First-principles data

r2SCAN gives MgNi2RhB (space group P4/mmm) an average net Bader charge per Mg atom of 1.61 e, an average net Bader charge per Ni atom of -0.25 e, an average net Bader charge per Rh atom of -0.85 e and an average net Bader charge per B atom of -0.26 e. r²SCAN+U gives BiMnO3 (space group P21/c) an average net Bader charge per Bi atom of 1.94 e, an average net Bader charge per Mn atom of 1.81 e and an average net Bader charge per O atom of -1.25 e. r2SCAN predicts that BaAg2SiO4 (space group I-42m) has an average net Bader charge per Ag atom of 0.59 e, an average net Bader charge per Ba atom of 1.57 e, an average net Bader charge per Si atom of 3.29 e and an average net Bader charge per O atom of -1.51 e. r2SCAN gives Bi14O16(SeO4)5 (space group C2) an average net Bader charge per Bi atom of 2.00 e, an average net Bader charge per Se atom of 2.95 e and an average net Bader charge per O atom of -1.19 e. r2SCAN gives BaAuGa3 (space group Cmcm) an average net Bader charge per Ba atom of 1.26 e, an average net Bader charge per Au atom of -1.05 e and an average net Bader charge per Ga atom of -0.07 e. r2SCAN gives Sc4Mg (space group I4/m) an average net Bader charge per Sc atom of 0.19 e and an average net Bader charge per Mg atom of -0.41 e. r2SCAN predicts that Li2HPO4 (space group Pmn21) has an average net Bader charge per Li atom of 0.90 e, an average net Bader charge per H atom of 0.64 e, an average net Bader charge per P atom of 3.85 e and an average net Bader charge per O atom of -1.58 e. r²SCAN+rVV10 gives CsTl6Bi2 (space group P4/mmm) an average net Bader charge per Cs atom of 0.70 e, an average net Bader charge per Tl atom of 0.02 e and an average net Bader charge per Bi atom of -0.42 e. r2SCAN predicts that La3Pd3In2Sn (space group Amm2) has an average net Bader charge per La atom of 1.44 e, an average net Bader charge per Pd atom of -1.19 e, an average net Bader charge per In atom of -0.17 e and an average net Bader charge per Sn atom of -0.40 e. r2SCAN predicts that Pt4Cu3Zn (space group I4/mmm) has an average net Bader charge per Pt atom of -0.47 e, an average net Bader charge per Cu atom of 0.40 e and an average net Bader charge per Zn atom of 0.70 e. r²SCAN+rVV10 predicts that AgMnTe4 (space group C2/m) has an average net Bader charge per Ag atom of 0.11 e, an average net Bader charge per Mn atom of 0.89 e and an average net Bader charge per Te atom of -0.25 e. r2SCAN gives AgAu3Zn6 (space group P21/m) an average net Bader charge per Ag atom of -0.19 e, an average net Bader charge per Au atom of -0.72 e and an average net Bader charge per Zn atom of 0.39 e.